Calculated properties

We ran r²SCAN+rVV10 on LaTe3 (space group Cmcm) and found that its average volume per atom is 32.5 Å^3/atom. When moganite-type AlPO4 is calculated with r²SCAN, the total magnetic moment per atom is 0.00 μB/atom.